Computed values

Calculations on NiPt3Cu12 [#229] with PBEsol+DMFT yield a largest lasting moment of a d shell in the paramagnet of 0.251 μB, a largest instantaneous moment of a d shell of 0.962 μB and a mass enhancement of the quasiparticles of 1.151.

With DFT-PBEsol, we obtain for Ir3CoSi2 [#26] (remark: without LO-TO splitting) a highest zone-center phonon frequency of 408 cm-1.

Calculations on ordered Ba0.5Ca0.5AuAs [#164] with MACE-MPA-0 (machine-learned potential) yield a volume of 25.4 Å³/atom.

Calculations on the point defect Zn_{Cu} (3-fold site) in TiCu3O4 [#8] (on 1 of 9 sublattice sites) with DFT-r2SCAN (remark: doubtful: the average over energy may be far from the value at the Fermi level itself, and can even change the other way) yield a density of states within about 0.4 eV of the Fermi level of 0.336 states/eV per atom.